Computed values

bare W(110), bis(ethylcyclopentadienyl)ruthenium adsorbed on a full inhibitor layer of aniline (bound by aniline → C6H6N* + ½ H2; 2.7 per nm²), less one molecule per cell,, 1.48 nm² cell by transition-state theory on r²SCAN+rVV10 (remark: not checked against measurements; with estimated vibrations) → Arrhenius parameter E_a of molecular desorption at 250 °C 1.00 eV, log10 of the attempt frequency for molecular desorption in s⁻¹ at 250 °C 18.2, log10(k_des/s⁻¹) for molecular desorption at 150 °C 6.3, log10(k_des/s⁻¹) for molecular desorption at 250 °C 8.6, log10(k_des/s⁻¹) for molecular desorption at 350 °C 10.1
bare TiN(100) slab, bis(ethylcyclopentadienyl)ruthenium adsorbed on a full inhibitor layer of iodoethane (bound by EtI → C2H5* + I*; 1.7 per nm²), less one molecule per cell,, 1.78 nm² periodic slab model by transition-state theory on optB88-vdW//r²SCAN+rVV10 (remark: not checked against measurements; with estimated vibrations) → Arrhenius parameter E_a of molecular desorption at 250 °C 1.51 eV, log10(k_des/s⁻¹) for molecular desorption at 150 °C 0.3, log10(k_des/s⁻¹) for molecular desorption at 250 °C 3.7, log10(k_des/s⁻¹) for molecular desorption at 350 °C 6.0
amorphous SiO₂ with 4.1 OH per 100 Å² of surface, H2O adsorbed on a full inhibitor layer of trimethoxy(phenyl)silane (bound by SiPh(OMe)3 + H* → SiC8H11O2* + CH4O; 2.1 per nm²), 1.45 nm² periodic slab model by transition-state theory on optB88-vdW//r²SCAN+rVV10 (remark: r2SCAN+rVV10 missed its lab check on layers' densities and losses; one patch of a glass that a learned potential made; the slab has a lower form) → Arrhenius parameter E_a of molecular desorption at 250 °C 0.64 eV, log10(k_des/s⁻¹) for molecular desorption at 150 °C 8.9, log10(k_des/s⁻¹) for molecular desorption at 250 °C 10.3, log10(k_des/s⁻¹) for molecular desorption at 350 °C 11.3, log10(k_des/s⁻¹) for molecular desorption at 450 °C 12.0
amorphous HfO2 with 6.7 OH per nm², HfCl4 adsorbed on a full inhibitor layer of CF3C2H4SH (bound by CF3C2H4SH + OH* → C3H4SF3* + H2O; 3.3 per nm²), less one molecule per cell,, 1.19 nm² cell by transition-state theory on rev-vdW-DF2//r²SCAN+rVV10 (remark: not checked against measurements; one patch of a glass that a learned potential made; with estimated vibrations) → Arrhenius parameter E_a of molecular desorption at 250 °C 1.29 eV, log10(k_des/s⁻¹) for molecular desorption at 150 °C 1.9, log10(k_des/s⁻¹) for molecular desorption at 250 °C 4.8, log10(k_des/s⁻¹) for molecular desorption at 350 °C 6.8
bare copper(111), bis(ethylcyclopentadienyl)ruthenium adsorbed on a full inhibitor layer of 1,2,4-triazole (bound by triazole → C2H2N3* + ½ H2; 5.4 per nm²), 1.48 nm² periodic slab model by transition-state theory on optB88-vdW//r²SCAN+rVV10 (remark: not checked against measurements; with estimated vibrations) → Arrhenius parameter E_a of molecular desorption at 250 °C 0.97 eV, log10(k_des/s⁻¹) for molecular desorption at 150 °C 6.6, log10(k_des/s⁻¹) for molecular desorption at 250 °C 8.9, log10(k_des/s⁻¹) for molecular desorption at 350 °C 10.4
bare ruthenium(0001), bis(hexafluoroacetylacetonato)copper adsorbed on a full inhibitor layer of (dimethylamino)trimethylsilane (bound by SiMe3(NMe2) → SiC5H14N* + ½ H2; 1.9 per nm²), 1.57 nm² periodic slab model by transition-state theory on r²SCAN+rVV10 (remark: not checked against measurements; the adsorbed precursor is ionized, so this holds only at about one per cell; with estimated vibrations) → Arrhenius parameter E_a of molecular desorption at 250 °C 1.09 eV, log10 of the attempt frequency for molecular desorption in s⁻¹ at 250 °C 18.8, log10(k_des/s⁻¹) for molecular desorption at 150 °C 5.8, log10(k_des/s⁻¹) for molecular desorption at 250 °C 8.3, log10(k_des/s⁻¹) for molecular desorption at 350 °C 9.9